Calculations on Y2Cu2O5 [Pmmn] (temperature: 300) with Boltzmann equation in the hybrid HSE06 (remark: without scattering by spins) yield a mean lattice thermal conductivity at 300 K by the Boltzmann equation in HSE06 of 5.85 W/(m K), a lattice thermal conductivity in its worst direction at 300 K by the Boltzmann equation in HSE06 of 4.58 W/(m K) and a ratio of the best direction's lattice thermal conductivity to the worst's at 300 K by the Boltzmann equation in HSE06 of 1.55.

With Boltzmann equation in the hybrid HSE06, we obtain for GaSbO4 [Cmmm] (temperature: 300) a mean lattice thermal conductivity at 300 K by the Boltzmann equation in HSE06 of 33.16 W/(m K), a lattice thermal conductivity in HSE06 at 300 K in the worst direction of 17.8 W/(m K), a ratio of the best direction's lattice thermal conductivity to the worst's at 300 K by the Boltzmann equation in HSE06 of 2.50, a mean width of the phonons, as a share of their frequency, at 300 K by the Boltzmann equation in HSE06 of 0.95 % and a share of the lattice thermal conductivity that is tunnelling between modes at 300 K by the Boltzmann equation in HSE06 of 0.78 %.

Calculations on wurtzite BeTe (temperature: 300) with Boltzmann equation in the hybrid HSE06 yield a mean lattice thermal conductivity at 300 K by the Boltzmann equation in HSE06 of 67.97 W/(m K), a lattice thermal conductivity in its worst direction at 300 K by the Boltzmann equation in HSE06 of 65.28 W/(m K), a ratio of the best direction's lattice thermal conductivity to the worst's at 300 K by the Boltzmann equation in HSE06 of 1.06, a mean width of the phonons, as a share of their frequency, at 300 K by the Boltzmann equation in HSE06 of 0.19 % and a share of the lattice thermal conductivity that is tunnelling between modes at 300 K by the Boltzmann equation in HSE06 of 0.03 %.

With Boltzmann equation in the hybrid HSE06, we obtain for Cu3In2GaO6 [C2/m] (temperature: 300, grain: 50) a mean lattice thermal conductivity at 300 K by the Boltzmann equation in HSE06 of 22.38 W/(m K), a lattice thermal conductivity in its worst direction at 300 K by the Boltzmann equation in HSE06 of 15.84 W/(m K), a ratio of the best direction's lattice thermal conductivity to the worst's at 300 K by the Boltzmann equation in HSE06 of 2.24, a mean width of the phonons, as a share of their frequency, at 300 K by the Boltzmann equation in HSE06 of 1.33 %, a share of the lattice thermal conductivity that is tunnelling between modes at 300 K by the Boltzmann equation in HSE06 of 1.45 % and a mean lattice thermal conductivity in HSE06 at 300 K in grains of 50 nm of 6.8 W/(m K).

With Boltzmann equation in the hybrid HSE06, we obtain for Cs2CdSnTe4 [I-42m] (temperature: 300) a mean lattice thermal conductivity at 300 K by the Boltzmann equation in HSE06 of 0.60 W/(m K), a lattice thermal conductivity in its worst direction at 300 K by the Boltzmann equation in HSE06 of 0.36 W/(m K), a ratio of the best direction's lattice thermal conductivity to the worst's at 300 K by the Boltzmann equation in HSE06 of 3.06, a mean width of the phonons, as a share of their frequency, at 300 K by the Boltzmann equation in HSE06 of 3.73 % and a share of the lattice thermal conductivity that is tunnelling between modes at 300 K by the Boltzmann equation in HSE06 of 12.31 %.

With Boltzmann equation in the hybrid HSE06, we obtain for BeSiS3 [C2221] (temperature: 300) a mean lattice thermal conductivity at 300 K by the Boltzmann equation in HSE06 of 23.47 W/(m K), a lattice thermal conductivity in its worst direction at 300 K by the Boltzmann equation in HSE06 of 16.65 W/(m K), a ratio of the best direction's lattice thermal conductivity to the worst's at 300 K by the Boltzmann equation in HSE06 of 1.64, a mean width of the phonons, as a share of their frequency, at 300 K by the Boltzmann equation in HSE06 of 0.48 % and a share of the lattice thermal conductivity that is tunnelling between modes at 300 K by the Boltzmann equation in HSE06 of 0.51 %.

Calculations on BaHgGeTe4 [Ama2] (temperature: 300) with Boltzmann equation in the hybrid HSE06 yield a mean lattice thermal conductivity at 300 K by the Boltzmann equation in HSE06 of 0.53 W/(m K), a lattice thermal conductivity in its worst direction at 300 K by the Boltzmann equation in HSE06 of 0.42 W/(m K), a ratio of the best direction's lattice thermal conductivity to the worst's at 300 K by the Boltzmann equation in HSE06 of 1.40, a mean width of the phonons, as a share of their frequency, at 300 K by the Boltzmann equation in HSE06 of 4.52 % and a share of the lattice thermal conductivity that is tunnelling between modes at 300 K by the Boltzmann equation in HSE06 of 17.45 %.

With Boltzmann equation in the hybrid HSE06, we obtain for Mg2Be4CO4 [I4/mmm] (temperature: 300) a mean lattice thermal conductivity at 300 K by the Boltzmann equation in HSE06 of 28.39 W/(m K), a mean width of the phonons, as a share of their frequency, at 300 K by the Boltzmann equation in HSE06 of 1.26 % and a share of the lattice thermal conductivity that is tunnelling between modes at 300 K by the Boltzmann equation in HSE06 of 2.36 %.

Calculations on SnGeO4 [Cmmm] (temperature: 300) with Boltzmann equation in the hybrid HSE06 yield a mean lattice thermal conductivity at 300 K by the Boltzmann equation in HSE06 of 33.90 W/(m K), a lattice thermal conductivity in HSE06 at 300 K in the worst direction of 26.1 W/(m K), a ratio of the best direction's lattice thermal conductivity to the worst's at 300 K by the Boltzmann equation in HSE06 of 1.55, a mean width of the phonons, as a share of their frequency, at 300 K by the Boltzmann equation in HSE06 of 1.04 % and a share of the lattice thermal conductivity that is tunnelling between modes at 300 K by the Boltzmann equation in HSE06 of 0.78 %.

When SnO2 (P42/mnm) is measured, the thermal conductivity is 30.3 W/(m K) (ceramic, 311 K, 98% SnO2, bulk density 6.62 g/cm3). Calculations on rutile SnO2 [P42/mnm] (temperature: 300, grain: 20) with Boltzmann equation in the hybrid HSE06 yield a mean lattice thermal conductivity at 300 K by the Boltzmann equation in HSE06 of 46.90 W/(m K), a lattice thermal conductivity in its worst direction at 300 K by the Boltzmann equation in HSE06 of 39.71 W/(m K), a ratio of the best direction's lattice thermal conductivity to the worst's at 300 K by the Boltzmann equation in HSE06 of 1.54, a mean width of the phonons, as a share of their frequency, at 300 K by the Boltzmann equation in HSE06 of 0.69 %, a share of the lattice thermal conductivity that is tunnelling between modes at 300 K by the Boltzmann equation in HSE06 of 0.36 % and a mean lattice thermal conductivity in HSE06 at 300 K in grains of 20 nm of 12.3 W/(m K).

With Boltzmann equation in the hybrid HSE06, we obtain for Li6TaTe4I3 [R3] (temperature: 300) a mean lattice thermal conductivity at 300 K by the Boltzmann equation in HSE06 of 1.22 W/(m K), a lattice thermal conductivity in its worst direction at 300 K by the Boltzmann equation in HSE06 of 1.21 W/(m K), a ratio of the best direction's lattice thermal conductivity to the worst's at 300 K by the Boltzmann equation in HSE06 of 1.01, a mean width of the phonons, as a share of their frequency, in HSE06 at 300 K of 4.3 % and a share of the lattice thermal conductivity that is tunnelling between modes at 300 K by the Boltzmann equation in HSE06 of 9.75 %.

In the lab, AlN (P63mc) shows a thermal conductivity of 2.85 W/(cm K) (2H). Calculations on wurtzite AlN [P63mc] (temperature: 300) with Boltzmann equation in the hybrid HSE06 yield a mean lattice thermal conductivity at 300 K by the Boltzmann equation in HSE06 of 332.96 W/(m K), a lattice thermal conductivity in its worst direction at 300 K by the Boltzmann equation in HSE06 of 311.84 W/(m K), a ratio of the best direction's lattice thermal conductivity to the worst's at 300 K by the Boltzmann equation in HSE06 of 1.10, a mean width of the phonons, as a share of their frequency, at 300 K by the Boltzmann equation in HSE06 of 0.20 % and a share of the lattice thermal conductivity that is tunnelling between modes at 300 K by the Boltzmann equation in HSE06 of 0.00 %.